Task: estimate the r2SCAN+rVV10 result for a Ce substitutional on Bi in rhombohedral bismuth selenide.
Answer: distance between Ce and its nearest neighbor Se in the +1 charge state 2.86 Å, magnitude of the Ce displacement from its lattice site for defect charge +1 0.10 Å, distance between Ce and its nearest neighbor Se in the 0 charge state 2.91 Å and magnitude of the Ce displacement from its lattice site for defect charge 0 0.06 Å